With SCAN, we obtain for ordered Si0.5Ge0.125Sn0.375 (space group Pmm2, orthorhombic) a density of states within about 0.4 eV of the Fermi level of 0.056 states/eV per atom.

With PBE, we obtain for TaW (space group Cmmm, orthorhombic) a volume of 17.0 Å³/atom.

With PBE, we obtain for CoAuIn2 (space group Cmmm) a formation energy of 0.01 eV/atom.

With PBE, we obtain for ZrHfSiO6 (space group P2) a computed band gap of 4.77 eV.

With PBE, we obtain for Ga3AsSb2 (space group P3m1, trigonal) (remark: doubtful) a density of states within about 0.4 eV of the Fermi level of 0.045 states/eV per atom.

With PBE, we obtain for KCaCO3F (space group P-6m2) a formation energy of -2.46 eV/atom.

With BLYP, we obtain for a neutral P vacancy in ZrP (space group Fm-3m) (32-atom cell, P-rich) (remark: doubtful: it includes the strain energy of another functional's geometry) a formation energy of 2.26 eV.

Calculations on a neutral missing selenium atom (site 1 of 3) in ordered SnSe1.25S0.75 (space group Cm, monoclinic) (24-atom supercell) with r2SCAN yield a computed widest gap near the Fermi level of 0.408 eV and a computed gap between filled and empty levels of 0.408 eV.